Simulation summary

According to r2SCAN+rVV10//rev-vdW-DF2, HCOOH* → HCO* + OH* on (CH3)3CN/Mo(321) ((CH3)3CN precoverage = 3.0 nm⁻²) (lateral cell area: 1.67 nm²) (remark: the same calculation in rev-vdW-DF2 missed its lab check on clean surfaces' barriers; the layer has a lower arrangement that the search missed; counts from the reactant's rearranged layer; the top may be too high, as its layer is in a higher form than the reactant's; the search may have missed a lower arrangement of the layer; the clean surface's cell may differ in width) has a transition-state destabilisation relative to the clean surface, both energies referenced to the gas (positive = less stable) of 0.52 eV. According to r²SCAN, a Ga atom (bonded to 5 O; 2.73 Å from the defect) at interstitial H (charge -1; as a hydroxyl; nearest metals Zn at 2.4 Å, Zn at 2.6 Å, Ga at 2.7 Å, In at 2.7 Å and In at 3.0 Å) in amorphous indium gallium zinc oxide with an atomic ratio of In:Ga:Zn = 3:2:1 (remark: such values missed their lab check; a learned potential made the glass; metals trap two of the electrons, and in HSE06 such forms are almost never as stable as charge +1; includes a lasting rearrangement of the glass) has a ⁷¹Ga quadrupole coupling C_Q (eQV_zz/h) of 8.8 MHz and a quadrupolar asymmetry of 0.53.